First-principles data

r²SCAN run on Ge2SeTe [R3m] finished: volume = 25.7 Å3/atom
HSE06 run on NbMo₃WAl [Cm] finished: volume = 15.8 Å3/atom